First-principles data

## ordered Zn0.25Hg0.75S [R3m, rhombohedral]
MACE-MPA-0 (machine-learned potential) results
E_form: -0.28 eV per atom

## HfPt3Sc2 [Immm, orthorhombic]
r²SCAN+SOC results
E_form: -1.27 eV per atom

## CdHg2In3S3Sb3 [Cm, monoclinic]
MACE-MPA-0 (machine-learned potential) results
E_form: -0.21 eV per atom

## Au7CuPd [P312, trigonal]
MS1 results
E_form: -0.05 eV per atom

## BaMgO2 [P3121]
BEEF-vdW results
E_form: -2.70 eV per atom

## CaCdGe [P4/nmm, tetragonal]
PET-OMat-S (machine-learned potential) results
E_form: -0.44 eV per atom

## A15 AuZr3
DFT-r2SCAN results
E_form: -0.38 eV per atom

## Ag2AsS3 [Imm2]
MACE-MPA-0 (machine-learned potential) results
E_form: -0.10 eV per atom

## BaGeF6 [R-3m]
vdW-DF2 results
E_form: -3.26 eV per atom

## AlFe6Ga3V2 [Immm, orthorhombic]
DFT-r2SCAN results
remark: doubtful
E_form: -0.09 eV per atom

## Li4Cu [I4/mmm]
MACE-MPA-0 (machine-learned potential) results
E_form: 0.00 eV per atom

## Al2BiSbTi8 [P-1, triclinic]
N12 results
E_form: -0.32 eV per atom

## HfFeS2 [P-31m]
DFT-HSE06 results
remark: not the ground state
E_form: -1.00 eV per atom

## IrNbZn [P-6m2, hexagonal]
revTPSS results
E_form: -0.34 eV per atom

## CuGa2Pt [I-4m2, tetragonal]
SCAN results
remark: doubtful: it includes the strain energy of another functional's geometry
E_form: -0.38 eV per atom

## AlGa4N4Sb [Imm2, orthorhombic]
WC results
remark: doubtful: it includes the strain energy of another functional's geometry
E_form: -0.28 eV per atom

## CsF5KORbTi [Imm2, orthorhombic]
SCAN results
remark: doubtful: it includes the strain energy of another functional's geometry
E_form: -3.22 eV per atom

## AgAl2NaS4 [I-4, tetragonal]
DFT-PBEsol results
E_form: -0.98 eV per atom

## Hg4MgSe4Te [I-4m2, tetragonal]
DFT-r2SCAN results
E_form: -0.47 eV per atom

## Pd2Zn3 [R-3m, rhombohedral]
DFT-HSE06 results
E_form: -0.58 eV per atom

## Li3PO4 (lithium phosphate) [I-42m, tetragonal]
optB86b-vdW results
E_form: -2.55 eV per atom
expt.: Li3PO4 (lithiophosphatite): formation enthalpy -2092 kJ/mol (298 K)

## CuHfNi4 [F-43m, cubic]
DFT-r2SCAN results
E_form: -0.35 eV per atom

## NaLaAuSb [F-43m]
WC results
E_form: -0.72 eV per atom

## Br2ClGaRb [P-1, triclinic]
DFT-PBEsol results
E_form: -1.41 eV per atom

## HfPtNiGa [F-43m]
DFT (LDA) results
remark: doubtful: it includes the strain energy of another functional's geometry
E_form: -0.73 eV per atom

## PSr2 [I41/amd, tetragonal]
GAM results
E_form: -0.43 eV per atom

## TaSn3S5Se3 [Pm]
rVV10 results
E_form: -0.55 eV per atom

## La6As2SbP3 [C2/m]
DFT-r2SCAN results
E_form: -1.76 eV per atom

## OSeTi2 [P-62m, hexagonal]
LAK results
remark: doubtful: it includes the strain energy of another functional's geometry
E_form: -1.41 eV per atom

## AgNi4Zn5 [P4/mmm, tetragonal]
DFT (LDA) results
remark: doubtful: it includes the strain energy of another functional's geometry
E_form: -0.23 eV per atom

## MgSiAs2 (magnesium silicon arsenide) [Pna21, orthorhombic]
optB88-vdW results
E_form: -0.35 eV per atom

## AuTi2V [Ama2, orthorhombic]
PET-OMAD-S (machine-learned potential) results
E_form: -0.30 eV per atom